Calculated properties

We ran HSE06@PBE on HAlO₂ [Pa-3] (P213 starting geometry) and found that its calculated Eg^dir is 7.336 eV.
When GeBi₂Sb₂Se₇ [P3m1] (-0.5% equibiaxial strain in (0001)) is calculated with HSE06@PBE (remark: doubtful: the step to a band edge, which was taken from another method's bands, may not hold here), the calculated Eg^dir is 0.350 eV.
We ran DFT-PBE on AlTaO4 [Cmc21] and found that its calculated Eg^dir is 3.344 eV.
We ran HSE06@PBE on Ga3AlAs4 [Pmm2] (+1% biaxial strain in the (100) plane) and found that its calculated Eg^dir is 1.392 eV. In experiments on Ga0.75Al0.25As (alloy, F-43m), the band gap is 1.81 eV (film, 300 K, direct, reflectivity).